[PET-MAD-S 1.6+D3(BJ) (machine-learned potential)] O1-nickel dioxide: V/N = 10 A^3/atom
[DFT-PBEsol] AuInPd (F-43m): calculated bandgap = 0.0 eV
[DFT-HSE06] monoclinic AlAs4GaInY (Pm) (remark: doubtful: it includes the strain energy of another functional's geometry): heat of formation = -0.6 eV atom⁻¹
[r²SCAN+D3(BJ)-ATM] rhombohedral GeHf2Pt2Sn (R3m): V/N = 20 A^3/atom
[MACE-MPA-0 (machine-learned potential)] tetragonal AgSe2Tm (P-421m): heat of formation = -1.2 eV atom⁻¹
[RPA@PBEsol] tetragonal Al3Co2Ni (P4/mmm) (remark: doubtful: it includes the strain energy of another functional's geometry): heat of formation = -0.5 eV atom⁻¹
[DFT-PBEsol] tetragonal As4BeMgSn2 (I-4): Debye temperature from elastic constants = 281.7 K
[PBEsol+SOC] tetragonal Ba2F2GeTe2 (P-4m2): V/N = 28 A^3/atom